vdW-DF2 run on PbMnWO6 (lead manganese tungsten oxide) (space group P312), moments aligned in the same direction finished: largest spin moment on one atom = 2.625 μB